Calculations on an Al atom (bonded to 2 C and Cl, and to F of the surface) of intact adsorbed AlMe2Cl on amorphous Al2O3 surface with F at an areal density of 7.2 atoms/nm² (surface coverage 0.90 nm⁻²) with r2SCAN ΔSCF on r2SCAN+rVV10 geometries (remark: its lab check passed, but had no case like this; one small patch, and a learned potential made the glass; the surface is metastable, as it has a lower form; a bond of the surface opens) yield an aluminum 2p3/2 core-electron binding energy shift (ΔCEBE) from the same level in the substrate of -1.10 eV, an initial-state contribution to the substrate-referenced aluminum 2p3/2 binding-energy shift of -1.31 eV and an Al 2p3/2 final-state shift vs. the substrate line of 0.21 eV.